Calculated properties

According to r²SCAN+rVV10, the reaction [C4H6O2]H* + RuO4 → [C4H6O2]ORuO2(OH)* at a full inhibitor layer of butanoic acid (bound by nPrCOOH → C4H7O2* + ½ H2; 5.6 per nm²) on bare TiN(100) (1.78 nm² cell) (remark: not checked against measurements) has a reaction energy with the products still adsorbed, referenced to the separated reactants of -1.35 eV.